Calculated properties

When TaMoReSe6 in Cm (+2.25% shear strain between [001] and [010]) is calculated with r²SCAN+D3(BJ), the mean distance to the nearest neighbour is 2.521 Å, the shortest distance from Ta to its first shell of neighbours is 2.554 Å and the longest distance from Ta to its first shell of neighbours is 2.580 Å.
When tetragonal AlW$_{2}$Nb in P4/mmm, #123 (P4/mmm chemical order, 33% hetero-pairs) is calculated with HSE12s, the density of states within about 0.4 eV of the Fermi level is 0.532 states/eV per atom.
When tetragonal Sn$_{3}$CuO$_{4}$ in P4mm, #99 ((001) biaxial strain, ε = -2%) is calculated with r²SCAN+rVV10, the density of states within about 0.4 eV of the Fermi level is 0.161 states/eV per atom, the energy relative to the unstrained cell is 10.18 meV/atom and the mean in-plane stress, positive in tension is -4.922 GPa.
When monoclinic Cu$_{5}$Ge in C2/m, #12 (-3.6% biaxial strain parallel to (100), zero out-of-plane strain) is calculated with MACE-MPA-0 (machine-learned potential), the energy relative to the unstrained cell is 32.62 meV/atom and the mean in-plane stress, positive in tension is -13.03 GPa.
We ran r²SCAN on KTi2PbO6 in C2/c and found that its density of states within about 0.4 eV of the Fermi level is 0.192 states/eV per atom.
When tetragonal NbHfPb$_{2}$O$_{6}$ in P4/mmm, #123 (P4/mmm chemical order, 67% hetero-pairs) is calculated with HSE06 (remark: doubtful: it includes the strain energy of another functional's geometry), the energy relative to the Fm-3m order is 3.170 meV/atom.
We ran HSE12+SOC on cubic Xe in Fm$\bar{3}$m, #225 and found that its calculated band gap is 7.3 eV. Measurements on Xe (solid, Fm-3m) find a band gap of 9.32 eV (4.2 K, exciton absorption series limit).
We ran LDA on trigonal Sn$_{2}$TiSc$_{3}$N$_{2}$ in P3m1, #156 ((0001) biaxial strain, ε = +0.8%) and found that its density of states within about 0.2 eV of the Fermi level is 0.415 states/eV per atom.
When trigonal Ge$_{3}$S$_{2}$Te$_{4}$ in P3m1, #156 ((0001) biaxial strain, ε = -1%) is calculated with rev-vdW-DF2, the density of states within about 0.2 eV of the Fermi level is 0.712 states/eV per atom, the energy relative to the unstrained cell is 1.804 meV/atom and the mean in-plane stress, positive in tension is -1.109 GPa.
We ran PBEsol on hexagonal Co$_{5}$Gd in P6/mmm, #191 (remark: not the ground state) and found that its density of states within about 0.2 eV of the Fermi level is 1.628 states/eV per atom, its spin polarisation near the Fermi level is -74.44 % and its largest spin moment on one atom is 6.648 μB.
We ran HSE06 on orthorhombic Hg$_{4}$AuAgZr$_{2}$ in Amm2, #38 and found that its energy of formation is -0.2 eV/atom.
We ran PBEsol on trigonal Mg$_{3}$Cd$_{3}$S$_{2}$Te$_{4}$ in P3m1, #156 and found that its mean electron mass is 0.15 m_e.
We ran MACE-MPA-0 (machine-learned potential) on orthorhombic CuMoHf$_{6}$ in Pmmm, #47 and found that its volume is 20 Å³/atom.
We ran HSEsol+SOC on tetragonal Pt$_{2}$BaAs in I$\bar{4}$2d, #122 and found that its density of states within about 0.2 eV of the Fermi level is 0.246 states/eV per atom.
When triclinic C$_{4}$H$_{20}$Cl$_{6}$Ir$_{2}$O$_{6}$ in P$\bar{1}$, #2 (-1.5% uniaxial strain parallel to [100]) is calculated with HSE06+D3, the calculated smallest direct gap is 3.777 eV, the energy relative to the unstrained cell is 0.311 meV/atom and the uniaxial stress, positive in tension is -0.398 GPa.
We ran HSE06 on cubic Co$_{2}$ZrEr in Fm$\bar{3}$m, #225 ((110) biaxial strain, ε = +3%) and found that its net moment is 1.1 μB/atom.